Computed values

amorphous Si₃N₄ surface with 4.3 NH₂ and 4.3 NH groups per nm², as against an amorphous SiO₂ surface with 4.1 OH groups per nm², initial uptake of dichlorobis(cyclopentadienyl)hafnium with no inhibitor, partial pressure of the precursor: 10 Pa
functional: transition-state theory on ωB97M-V//r²SCAN+rVV10 (no better than guessing on published processes)
remark: r2SCAN+rVV10 missed its lab check on sticking probabilities; first steps on ideal surfaces, not a film's selectivity; one patch of a glass that a learned potential made; the reference surface relaxed to a lower form; the slab has a lower form; this approach missed its lab check on selectivity; uptake on SiO2 may be too low
base-10 logarithm of the uptake rate on Si₃N₄ normalized to that on SiO₂ at 250 °C: -3.3
base-10 logarithm of the uptake rate on Si₃N₄ normalized to that on SiO₂ at 350 °C: -2.5